Calculated properties

[rev-vdW-DF2//r2SCAN+rVV10] model ruthenium native oxide, disordered RuO2 on Ru(0001), OH density 3.8 per nm², reaction Ru(EtCp)2 → C14H17Ru* + H* (by C-H scission, on the surface's metal atoms; Ru(EtCp)2 = bis(ethylcyclopentadienyl)ruthenium) at a full inhibitor layer of aniline (bound by aniline + OH* → C6H6N* + H2O; 3.8 per nm²), surface cell area 1.57 nm² (remark: not checked against measurements; from a constrained structure, not a true saddle; its electronic state is in doubt; one patch of a glass that a learned potential made; other bonds change too): transition-state energy (relative to the separated reactants) = 1.21 eV
[r2SCAN+rVV10] amorphous Si3N4 with 4.3 NH2 and 4.3 NH per 100 Å² of surface, bis(ethylcyclopentadienyl)ruthenium adsorbed on a full inhibitor layer of (3-aminopropyl)triethoxysilane (bound by APTES → SiC9H22NO3* + H*; 1.7 per nm²), surface cell area 1.16 nm² (remark: one patch of a glass that a learned potential made; the reference layer relaxed to a lower form; the slab has a lower form): shortest distance from the molecule's H to an inhibitor's O = 2.30 Å, height of the precursor's Ru above the undisturbed layer's top heavy atom = -0.6 Å, net Bader charge of the adsorbed molecule = 0.03 e
[transition-state theory on rev-vdW-DF2//r2SCAN+rVV10] a-HfO2 with 6.7 F/nm², reaction [C4H9S]* + MoO2Cl2 → Cl* + [C4H9S]MoO2Cl at a full inhibitor layer of butanethiol (bound by BuSH + F* → C4H9S* + HF; 4.2 per nm²), 1.19 nm² surface unit cell, gas-phase pressure of 10 Pa (remark: not checked against measurements; an unconfirmed saddle; one patch of a glass that a learned potential made; the slab has a lower form; with estimated vibrations): log10 of the net rate per site in s⁻¹, ignoring competing reactions (250 °C) = 2.9, log10 of the net rate per site in s⁻¹, ignoring competing reactions (400 °C) = 2.2, log10 of the net rate per site in s⁻¹, ignoring competing reactions (550 °C) = 1.6
[transition-state theory on optB88-vdW//r2SCAN+rVV10] hydroxylated wurtzite ZnO(0001), with 5.6 bridging OH per nm², reaction [C6H6N]* + Hf(NMe2)4 → NMe2* + [C6H6N]Hf(NMe2)3 (Hf(NMe2)4 = tetrakis(dimethylamido)hafnium) at a full inhibitor layer of aniline (bound by aniline + OH* → C6H6N* + H2O; 4.9 per nm²), less one molecule per cell,, 1.44 nm² cell, gas at 10 Pa (remark: not checked against measurements; a higher saddle may lie on the way; a surface atom is drawn up, over an unknown barrier; no saddle was found; the polar slab has an unscreened field; the products lie above the transition state; with estimated vibrations): log10 of the reaction probability per collision (250 °C) = -29.5